- B4N3Sb in No. 156: PBEsol D_calc 4.859 g/cm³, mean nearest-neighbor separation 1.671 Å, unit-cell edge length a 2.656 Å, unit cell dimension c 11.58 Å, mean bond length between the Sb site and its 4 nearest neighbours 2.592 Å
- NaAsF6 in Fm-3m: PBEsol D_calc 2.592 g/cm³, mean nearest-neighbor separation 1.836 Å, unit-cell edge length a 8.158 Å, mean bond length between the As site and its 6 nearest neighbours 1.768 Å
- Fe3PdCo3 in No. 146: PBEsol D_calc 9.315 g/cm³, mean nearest-neighbor separation 2.456 Å, unit-cell edge length a 6.686 Å, unit cell dimension c 6.227 Å, mean bond length between the Fe site and its 12 nearest neighbours 2.534 Å
- AlAg in No. 166, CuPt-type before relaxation: r2SCAN D_calc 6.824 g/cm³, mean nearest-neighbor separation 2.789 Å, unit-cell edge length a 2.920 Å, unit cell dimension c 13.33 Å, shortest Ag nearest-neighbor distance 2.789 Å
- Ag2FBr in Amm2: PBEsol D_calc 6.957 g/cm³, mean nearest-neighbor separation 2.584 Å, unit-cell edge length a 3.740 Å, b-axis lattice constant 3.507 Å, mean bond length between the F site and its 6 nearest neighbours 2.569 Å
- RbSbP2 in No. 227: PBE D_calc 2.360 g/cm³, mean nearest-neighbor separation 3.056 Å, unit-cell edge length a 11.49 Å, mean bond length between the Rb site and its 20 nearest neighbours 4.847 Å
- CuMg2 in No. 180: PBEsol D_calc 3.520 g/cm³, mean nearest-neighbor separation 2.673 Å, unit-cell edge length a 5.218 Å, unit cell dimension c 13.46 Å, mean bond length between the Cu site and its 10 nearest neighbours 2.686 Å
- WSeTe in No. 187: rev-vdW-DF2 D_calc 9.430 g/cm³, mean nearest-neighbor separation 2.644 Å, unit-cell edge length a 3.415 Å, mean bond length between the W site and its 6 nearest neighbours 2.644 Å
- VNbSi2 in No. 47: PBE D_calc 5.721 g/cm³, mean nearest-neighbor separation 2.555 Å, unit-cell edge length a 3.426 Å, b-axis lattice constant 3.792 Å, unit cell dimension c 4.469 Å, mean bond length between the Nb site and its 12 nearest neighbours 2.767 Å
- NbTiGa6 in C2/m: PBEsol D_calc 7.524 g/cm³, mean nearest-neighbor separation 2.654 Å, unit-cell edge length a 9.495 Å, b-axis lattice constant 3.762 Å, unit cell dimension c 7.530 Å, angle between the a and c axes of the conventional cell 113.4 degrees
- HYO2 in No. 62: PBEsol D_calc 4.328 g/cm³, mean nearest-neighbor separation 1.470 Å, unit-cell edge length a 10.74 Å, b-axis lattice constant 3.500 Å, unit cell dimension c 4.979 Å, mean bond length between the Y site and its 6 nearest neighbours 2.277 Å
- GaAl4As5 in R3m: PBEsol D_calc 4.020 g/cm³, mean nearest-neighbor separation 2.455 Å, unit-cell edge length a 4.011 Å, unit cell dimension c 49.11 Å, mean bond length between the As site and its 4 nearest neighbours 2.456 Å
- Zr2CSi in No. 25: PBE D_calc 5.521 g/cm³, mean nearest-neighbor separation 2.446 Å, unit-cell edge length a 3.057 Å, b-axis lattice constant 3.222 Å, unit cell dimension c 6.796 Å, average distance from the Zr site to the atoms in its nearest-neighbour shell 2.372 Å
- SnRbF3 in No. 221: PBEsol D_calc 4.244 g/cm³, mean nearest-neighbor separation 2.531 Å, unit-cell edge length a 4.675 Å, mean bond length between the Rb site and its 12 nearest neighbours 3.306 Å
- ordered Ba0.5Sr0.5Zr0.5Ti0.5O3 in No. 25: LDA D_calc 5.853 g/cm³, mean nearest-neighbor separation 2.092 Å, unit-cell edge length a 5.642 Å, b-axis lattice constant 5.650 Å, unit cell dimension c 4.095 Å, mean bond length between the Zr site and its 6 nearest neighbours 2.060 Å
- AlYO3 in No. 74: PBEsol D_calc 5.395 g/cm³, mean nearest-neighbor separation 1.955 Å, unit-cell edge length a 5.195 Å, b-axis lattice constant 7.412 Å, unit cell dimension c 5.239 Å, mean bond length between the Y site and its 12 nearest neighbours 2.629 Å; vs lab value: AlYO3 (orthorhombic, Pnma): density 5.35 g/cm³ (single crystal, undoped)
- CuGaAsBr in I212121: PBE D_calc 4.805 g/cm³, mean nearest-neighbor separation 2.447 Å, unit-cell edge length a 5.846 Å, b-axis lattice constant 5.969 Å, unit cell dimension c 11.41 Å, mean bond length between the Br site and its 4 nearest neighbours 2.703 Å
- In in P63/mmc, started as P63/mmc: PBEsol D_calc 7.450 g/cm³, mean nearest-neighbor separation 3.301 Å, unit-cell edge length a 3.301 Å, unit cell dimension c 10.85 Å, shortest In nearest-neighbor distance 3.301 Å; vs lab value: In (distorted ccp, I4/mmm): density 7.31 g/cm³
- Au2LiAs2 in No. 139: PBE D_calc 8.569 g/cm³, mean nearest-neighbor separation 2.721 Å, unit-cell edge length a 4.441 Å, unit cell dimension c 10.82 Å, average distance from the As site to the atoms in its nearest-neighbour shell 2.447 Å
- Cu2O3 in No. 224: r2SCAN D_calc 5.803 g/cm³, mean nearest-neighbor separation 2.011 Å, unit-cell edge length a 4.645 Å, mean bond length between the Cu site and its 6 nearest neighbours 2.011 Å
- NbPb2LaO6 in No. 123: r2SCAN (remark: doubtful) D_calc 7.600 g/cm³
- MnZnSb2 in No. 129: PBEsol (remark: not the ground state) D_calc 7.360 g/cm³, mean nearest-neighbor separation 2.734 Å, unit-cell edge length a 4.147 Å, unit cell dimension c 9.545 Å, mean bond length between the Zn site and its 12 nearest neighbours 3.086 Å
- wurtzite GaN in P63mc: PBE D_calc 5.894 g/cm³, mean nearest-neighbor separation 1.969 Å, unit-cell edge length a 3.222 Å, unit cell dimension c 5.248 Å, mean bond length between the Ga site and its 4 nearest neighbours 1.971 Å; vs lab value: density 6.087 g/cm³, a = 3.189, c = 5.185 Å (300 K)
- A15 V3Ir in Pm-3n: PBE D_calc 10.48 g/cm³, mean nearest-neighbor separation 2.462 Å, unit-cell edge length a 4.782 Å, mean bond length between the V site and its 14 nearest neighbours 2.779 Å; vs lab value: a = 4.785 Å (Cr3Si type)